Yb4Bi3 (I-43d): calculated and measured properties

### Bulk modulus
| source | value | notes |
|---|---|---|
| experiment | 32 GPa | anti-Th3P4 type, polycrystal, 298 K, Murnaghan fit, 0-100 kbar, high-pressure X-ray diffraction |
| GGA-PBEsol | 45 GPa | calculated |
| GGA-PBE | 40 GPa | calculated |

### Lattice constant a
| source | value | notes |
|---|---|---|
| experiment | 9.572 Å | - |
| r²SCAN | 9.494 Å | calculated |
| GGA-PBEsol | 9.375 Å | calculated |